{"compound": "bare TiN(100)", "system": "reaction MoO2Cl2 → MoO2Cl* + Cl* at a full inhibitor layer of isopropanol (bound by iPrOH → C3H7O* + ½ H2; 5.0 per nm²), 1.78 nm² cell", "method": "r2SCAN+rVV10", "remark": "not checked against measurements; the top may be a constrained point on the way into the layer", "transition-state energy relative to the separated reactants [eV]": -0.28, "ΔE‡ shift of the TS level by the inhibitor (inhibited − uninhibited, best site on each) [eV]": 3.67}
{"compound": "clean Co(0001)", "system": "reaction MoCl5 → MoCl4* + Cl* at a full inhibitor layer of butylphosphonic acid (bound by BuPO3H2 → PC4H10O3* + ½ H2; 5.4 per nm²), in-plane cell area 1.47 nm²", "method": "optB88-vdW//r2SCAN+rVV10", "remark": "not checked against measurements; a surface atom is drawn up, over an unknown barrier; from a constrained structure, not a true saddle; the true top may be higher", "transition-state energy relative to the separated reactants [eV]": 3.33}
{"compound": "clean W(110)", "system": "reaction HfCl4 → HfCl3* + Cl* at a full inhibitor layer of pinacolborane (bound by HBpin → BC6H12O2* + ½ H2; 2.7 per nm²), in-plane cell area 1.48 nm²", "method": "optB88-vdW//r2SCAN+rVV10", "remark": "not checked against measurements; from a constrained structure, not a true saddle; the inhibitors move aside, over an unknown barrier; the top may be a constrained point on the way into the layer", "transition-state energy relative to the separated reactants [eV]": 0.53, "ΔE‡ shift of the TS level by the inhibitor (inhibited − uninhibited, best site on each) [eV]": 2.97}
{"compound": "amorphous HfO₂ surface with an OH density of 6.7 nm⁻²", "system": "reaction O-H* + MoO2Cl2 → O-MoO2Cl* + HCl at a full inhibitor layer of bis(dimethylamino)dimethylsilane (bound by SiMe2(NMe2)2 + H* → SiC4H12N* + C2H7N; 1.7 per nm²), in-plane cell area 1.19 nm²", "method": "HSE06-D3(BJ)//r2SCAN+rVV10", "remark": "not checked against measurements; a structure isn't fully relaxed; from a constrained structure, not a true saddle; one patch of a glass that a learned potential made", "transition-state energy relative to the separated reactants [eV]": -0.96, "reaction barrier from the adsorbed state [eV]": 0.77, "ΔE‡ shift of the TS level by the inhibitor (inhibited − uninhibited, best site on each) [eV]": 0.19}
{"compound": "clean Cu(100)", "system": "reaction Ru(tmm)(CO)3 → Ru(tmm)(CO)2* + CO* (Ru(tmm)(CO)3 = tricarbonyl(trimethylenemethane)ruthenium) at a full inhibitor layer of butanethiol (bound by BuSH → C4H9S* + ½ H2; 5.9 per nm²), less one molecule per cell,, in-plane cell area 1.01 nm²", "method": "rev-vdW-DF2//r2SCAN+rVV10", "remark": "not checked against measurements; the reference layer relaxed to a lower form", "transition-state energy relative to the separated reactants [eV]": 1.54, "reaction barrier from the adsorbed state [eV]": 1.86, "ΔE‡ shift of the TS level by the inhibitor (inhibited − uninhibited, best site on each) [eV]": 2.04}
{"compound": "amorphous SiO₂ dried to 1.4 free OH per nm², with strained Si atoms exposed", "system": "reaction O-H* + HfCl4 → O-HfCl3* + HCl at a full inhibitor layer of (dimethylamino)trimethylsilane (bound by SiMe3(NMe2) → SiC3H9* + C2H6N*; 0.7 per nm²), in-plane cell area 1.45 nm²", "method": "optB88-vdW//r2SCAN+rVV10", "remark": "not checked against measurements; one patch of a glass that a learned potential made; the slab has a lower form", "transition-state energy relative to the separated reactants [eV]": -0.45, "reaction barrier from the adsorbed state [eV]": 0.59, "ΔE‡ shift of the TS level by the inhibitor (inhibited − uninhibited, best site on each) [eV]": -0.02, "reaction energy to the adsorbed products, relative to the separated reactants [eV]": -0.84, "overall energy change of reaction from isolated reactants to isolated products [eV]": -0.54}
{"compound": "amorphous Al2O3 with 7.2 OH per nm²", "system": "reaction O-[C10H23Si]* + MoO2Cl2 → O-MoOCl2(O[C10H23Si])* at a full inhibitor layer of (dimethylamino)dimethyl(octyl)silane (bound by SiMe2(nOct)(NMe2) + H* → SiC10H23* + C2H7N; 2.7 per nm²), less one molecule per cell,, 1.11 nm² cell", "method": "HSE06-D3(BJ)//r2SCAN+rVV10", "remark": "not checked against measurements; one patch of a glass that a learned potential made; the slab has a lower form", "transition-state energy relative to the separated reactants [eV]": 0.35, "reaction barrier from the adsorbed state [eV]": 0.99, "reaction energy to the adsorbed products, relative to the separated reactants [eV]": -1.03}
{"compound": "wurtzite CoO(0001) with 5.7 bridging OH per nm² (a model of native cobalt oxide)", "system": "reaction HfCl4 → HfCl3* + Cl* at a full inhibitor layer of (dimethylamino)trimethylsilane (bound by SiMe3(NMe2) + H* → SiC3H9* + C2H7N; 2.8 per nm²), less one molecule per cell,, in-plane cell area 1.40 nm²", "method": "optB88-vdW//r2SCAN+rVV10", "remark": "not checked against measurements; this method nearly closes the oxide's gap", "transition-state energy relative to the separated reactants [eV]": -3.01, "reaction barrier from the adsorbed state [eV]": 0.23, "ΔE‡ shift of the TS level by the inhibitor (inhibited − uninhibited, best site on each) [eV]": -0.46, "reaction energy to the adsorbed products, relative to the separated reactants [eV]": -3.28}